DFT results

When RuWV4 (space group #65) is calculated with r²SCAN, the ΔH_f is -0.25 eV atom⁻¹.
When BaNbS3 (space group P63/mmc) is calculated with r²SCAN, the average Bader charge of Ba is 1.57 e, the average Bader charge of Nb is 1.83 e and the average Bader charge of S is -1.13 e.
We ran r²SCAN+rVV10 on C8H12N2O4S2Zn (space group #4) and found that its per-atom electron population of the occupied C(2p) states is 2.6, its barycentre of the filled part of the C 2p band referenced to the valence band edge E_v is -5.81 eV, its per-atom electron population of the occupied O(2p) states is 4.8, its barycentre of the filled part of the O 2p band referenced to the valence band edge E_v is -3.70 eV, its per-atom electron population of the occupied S(3p) states is 4.1 and its barycentre of the filled part of the S 3p band referenced to the valence band edge E_v is -2.22 eV.
When Ga12PtY4 (space group #229) is calculated with r²SCAN, the average Bader charge of Y is 1.56 e, the average Bader charge of Pt is -1.30 e and the average Bader charge of Ga is -0.41 e.